First-principles data

When a neutral vacant Si site (VSi) (next to 3 Cu and 3 Ni) in Ca2 Cu1 Ni3 Si2 (P3m1) (calculated in a cell of 32 atoms) is calculated with HSE06, the electronic density of states near the Fermi level (within about 0.4 eV) is 0.382 states/eV per atom. When Ta3NbS8 (R-3m) is calculated with HSE06+D3(BJ) (remark: doubtful: it includes the strain energy of another functional's geometry), the heat of formation is -1.22 eV/atom. We ran LDA on the neutral Li interstitial (Li_i) in ordered GeS0.125Se0.75Te0.125 (P1) (32-atom supercell, referenced to the pure elements) (remark: doubtful: it includes the strain energy of another functional's geometry) and found that its E_f is -0.18 eV. When a neutral Ga antisite on the Sb site (GaSb) (site 2 of 2) in Al3 As4 Ga3 Sb2 (Pmm2) (calculated in a cell of 24 atoms) is calculated with r2SCAN (remark: doubtful), the M_tot per cell is 0.469 μ_B and the maximum spin magnetic moment on a single atom is 0.077 μ_B. When Ge substituting for In in RbInAs (C2/m) (1 in 12) is calculated with r2SCAN, the a-axis length is 11.31 Å, the b-axis lattice constant is 4.458 Å, the lattice parameter c is 8.069 Å, the average bond length at the dopant site (4 nearest neighbors) is 2.691 Å and the relative variation of the volume per atom is 0.025 %. When a neutral Ru antisite on the Si site (RuSi) in Nb1 Ru3 Si2 (P4/mmm) (24-atom supercell, referenced to the pure elements) is calculated with PET-OMat-S (machine-learned potential), the E_f is 2.44 eV. We ran PBEsol on the (110) surface of UNi2Sn (Fm-3m) (6.8 Å film) and found that its work function is 3.38 eV. When a two-dimensional crystal of AlCl3 (aluminium trichloride) (R-3) (1 ML) is calculated with r2SCAN+D3(BJ), the electron affinity χ is 1.97 eV. When the neutral F interstitial (F_i) in B4 Ga1 P5 (Imm2) (calculated in a cell of 30 atoms) is calculated with r2SCAN, the calculated widest gap in the density of states around E_F is 0.342 eV and the calculated energy separation between the highest filled and lowest empty states is 0.000 eV. We ran LDA on S8 Sn3 Ta1 (P-3m1) and found that its electronic density of states near the Fermi level (within about 0.4 eV) is 0.192 states/eV per atom. We ran PBEsol on Fe substituting for In (site 1 of 3) in In3BAs2Sb2 (P1) (1 in 12) (remark: doubtful: the moment doesn't fit the electron count, so bands are partly filled on this k-mesh) and found that its M_tot per cell is 3.442 μ_B and its maximum spin magnetic moment on a single atom is 2.649 μ_B. We ran r2SCAN on Hf3 Ni1 Ru2(110) surface (P4/mmm) (9.0-Å-thick slab) and found that its average nearest-neighbor distance is 2.650 Å, its z_max − z_min of the slab's atomic positions is 6.953 Å and its minimum nearest-neighbour distance is 2.566 Å. When a Sn substitutional on Bi (SnBi) in Bi1 P2 Sr4 (I-42d) (Sn doping level: 12.5%) is calculated with SG4, the electronic density of states near the Fermi level (within about 0.4 eV) is 0.716 states/eV per atom. We ran r2SCAN on a Tl substitutional on In (TlIn) (11-fold site) in In3 Pd2 (P-3m1) (1 out of 27) and found that its average bond length at the dopant site (11 nearest neighbors) is 3.061 Å and its relative variation of the volume per atom is 0.351 %. We ran r2SCAN on a W substitutional on Nb (WNb) (next to 2 Au and 12 Nb) in Au2 Nb3 (I4/mmm) (W doping level: 3.7%) and found that its a-axis length is 3.396 Å, its lattice parameter c is 15.29 Å, its average bond length at the dopant site (14 nearest neighbors) is 3.018 Å and its relative variation of the volume per atom is -0.319 %. When arsenopyrite-type FeAsTe is calculated with SevenNet-l3i5 (machine-learned potential), the mean atomic volume is 18.4 A^3/atom. We ran PBEsol on a film, in (10-10) orientation, of Al1 Co3 Sc2 (thickness t ≈ 9 Å (ordered-cell indices), Ni substitution at the outermost Co sites) and found that its work function is 3.56 eV. We ran r2SCAN+D3(BJ) on a two-dimensional crystal of 1T-titanium disulphide (3-layer-thick film) and found that its electron affinity χ is 5.86 eV. When a Se substitutional on S (SeS) (next to 3 Cd) in Cd3 Pb1 S4 (Cm) (1 out of 16) is calculated with PBEsol, the substitutional energy is 0.24 eV. When a neutral Ag antisite on the Zr site (AgZr) in Ag1 Al2 Zr2 (P4/mbm) (calculated in a cell of 40 atoms) is calculated with r2SCAN, the average outward displacement of the defect's nearest neighbors is -0.011 Å and the maximum host-atom displacement is 0.123 Å. We ran BLYP on a (010) film of Pt5In (about 12 Å thick, with Ni for the outermost Pt) and found that its electronic density of states near the Fermi level (within about 0.2 eV) is 1.171 states/eV per atom, its degree of spin polarisation around E_F is -45.31 % and its maximum spin magnetic moment on a single atom is 0.553 μ_B. When the neutral N interstitial (N_i) in Al4 Au1 Ba2 In3 (P-4m2) (30-atom supercell, referenced to the pure elements) is calculated with HSE06 (remark: doubtful: it includes the strain energy of another functional's geometry), the E_f is -0.18 eV. We ran PET-OMat-S (machine-learned potential) on a N substitutional on P (NP) (site 4 of 4) in Al3 As2 In3 P4 (P3m1) (1 out of 12) and found that its substitutional energy is 0.38 eV. We ran PBEsol on C2 Cu1 Sc2 (C2/m) and found that its heat of formation is -0.17 eV/atom.